First-principles data

Formula & Space group & Method & Formation energy [eV/atom] \\
\hline
BaAg2Au3 & Cmcm & DFT (r2SCAN) & -0.4 \\
Mn1 Te3 V1 & P2_1/m & r2SCAN+rVV10 & -0.5 \\
Ga1 Hf2 Pt9 & P4/mmm & DFT (r2SCAN) & -0.9 \\
LaRuH5 & P21/m & DFT (r2SCAN) & -0.5 \\
Rb1 Se5 U2 & Immm & r2SCAN+rVV10 & -1.5 \\
Rh5SnAs & P4/mmm & DFT (r2SCAN) & -0.3 \\
Ag3 F12 Li4 Sr1 & Im-3 & DFT (r2SCAN) & -2.5 \\
Au1 Cr1 Pd4 & C2/m & DFT (r2SCAN) & -0.1 \\
Cr1 F6 K1 Sr1 & P-31c & r2SCAN+U & -3.4 \\
Al4 Ir3 Mn1 & Pmmm & DFT (r2SCAN) & -0.8 \\
Co1 F6 In1 Na1 & P-31c & r2SCAN+U & -2.7 \\
Al1 Co2 Nb2 Sb1 & I-42d & DFT (r2SCAN) & -0.4 \\
Rb2NpSnSe4 & P2/m & r2SCAN+rVV10 & -1.3 \\
Bi2 Cu1 Ir1 O6 & P-1 & r2SCAN+U & -1.1 \\
Ca6Mg2Ir & Fm-3m & DFT (r2SCAN) & -0.1 \\
Bi1 F6 Li1 Ni1 & P4_2nm & r2SCAN+U & -2.6 \\
Pa1 Sr2 Te6 Tl3 & C2/m & r2SCAN+rVV10 & -1.1 \\
Cu3 Rh1 Y4 & Pmm2 & DFT (r2SCAN) & -0.4 \\
ordered Rb0.5K0.5FeCl3 & C2/c & r2SCAN+U+rVV10 & -1.6 \\
Al7 Zr6 & R-3m & DFT (r2SCAN) & -0.6 \\
Ba4 Cu1 Rh1 Zn2 & P-6m2 & r2SCAN+rVV10 & -0.2 \\
C2 Ga1 Mn4 Si1 & P-6m2 & DFT (r2SCAN) & -0.1 \\
Mn5SnO12 & C2/m & r2SCAN+U+rVV10 & -1.7 \\
As4 Co3 Cu1 La2 & P-4m2 & DFT (r2SCAN) & -0.8 \\